Calculated properties

## amorphous InGaZnO4 (cooled at 270 K/ps), O atom (bonded to 2 In and 1 Ga; 3.30 Å from the defect) at interstitial H (charge +1; as a hydroxyl; nearest metals Zn at 2.4 Å, Zn at 2.5 Å, Ga at 2.6 Å, In at 2.8 Å and Zn at 2.8 Å)
r²SCAN results
remark: not checked against measurements; a learned potential made the glass; includes a lasting rearrangement of the glass; without the cell's charged background, about 0.2 eV higher per unit of positive charge; with the core hole its sign may differ
O 1s binding energy shift in the initial-state approximation, relative to the O mean in the pristine film: 0.38 eV
initial-state O 1s core-level binding energy shift relative to the same atom in the defect-free structure: -0.06 eV